[DFT-LDA] GeSb2Se2Te2 (R3m, no. 160), two-dimensional crystal, 1 layer (remark: doubtful): CBM depth below vacuum = 5.2 eV
[r2SCAN+D3(BJ)] rhombohedral Sb2Te3 (R-3m, no. 166), two-dimensional crystal, 1 layer: CBM depth below vacuum = 4.1 eV
[DFT (PBE)] chalcopyrite LiInTe2(110) slab (I-42d, no. 122), 9.2 Å film: CBM depth below vacuum = 3.9 eV
[DFT-LDA] Ge2AsP (Cm, no. 8), two-dimensional crystal, 1 layer (remark: doubtful): CBM depth below vacuum = 4.1 eV
[DFT (PBE)] LiAuF6(10-10) slab (R-3, no. 148), 5.8 Å film: CBM depth below vacuum = 7.2 eV
[DFT (r2SCAN)] B2AsSb (R3m), (11-20) surface, 3.5 Å film: CBM depth below vacuum = 4.0 eV
[DFT (PBEsol)] alpha-LiBO2(010) slab, 8.7 Å film: CBM depth below vacuum = 1.2 eV
[DFT-LDA] monoclinic HfO2(010) slab (P2_1/c, no. 14), 7.7 Å film: CBM depth below vacuum = 2.1 eV [experimental value: HfO2 (phase not stated): electron affinity = 2.5 eV]
[r2SCAN+rVV10] In2SeS (R3m, no. 160), two-dimensional crystal, 3 layers (remark: doubtful): CBM depth below vacuum = 4.9 eV
[revTPSS] Sn4Se3S5, sheet (remark: doubtful): CBM depth below vacuum = 5.3 eV
[DFT (PBE)] BaSrHf2O6 (I-42m), (100) surface, 11.7 Å film: CBM depth below vacuum = 2.1 eV
[HSE03] SrAl2Si2, (11-20) thin film, about 8 Å thick (on the ordered crystal's own axes), with Ca for the outermost Sr: CBM depth below vacuum = 3.3 eV
[DFT (PBE)] TiGe2O6(001) slab (C2, no. 5), 5.9 Å film: CBM depth below vacuum = 5.0 eV
[DFT (PBEsol)] AgInS2 (Pna21), (100) surface, 10.5 Å film: CBM depth below vacuum = 4.9 eV
[DFT (PBE)] GaAlAsSb (R3m), (11-20) surface, 8.5 Å film: CBM depth below vacuum = 4.0 eV
[DFT (PBEsol)] WPCl, two-dimensional crystal (remark: doubtful): CBM depth below vacuum = 5.6 eV